With vdW-DF-cx, we obtain for monoclinic intermetallic TaNb<sub>2</sub>V<sub>2</sub> in Cm (remark: doubtful: it includes the strain energy of another functional's geometry) an energy of mixing from TaNb4 and TaV4 in the I4/m structure of 43.53 meV/atom.